[LAK on r²SCAN geometries] amorphous InGaZnO4 of low density (5.24 g/cm³), H atom (neighbours In at 1.80 Å (which has 5 O); nearest O at 2.61 and 2.66 Å) at interstitial H (charge -1; as H on metal; nearest metals In at 1.8 Å, Zn at 2.7 Å, Zn at 2.7 Å, Ga at 2.9 Å and Ga at 3.3 Å) (remark: such values missed their lab check, which had only other elements; a learned potential made the glass; usually not the lowest form at this charge): ²H quadrupolar coupling constant (C_Q) = 0.049 MHz, quadrupole asymmetry parameter η = 0.04